Computed values

Co6Nb3Si2 in #229 by r2SCAN meta-GGA -> mean atomic volume 12 Å³/atom
FeGdSi in #129 by r2SCAN meta-GGA -> mean atomic volume 18 Å³/atom
GeIrMgO6 in #163 by r2SCAN meta-GGA -> mean atomic volume 11 Å³/atom
AgCr2O8Pa in #119 by r2SCAN meta-GGA -> mean atomic volume 13 Å³/atom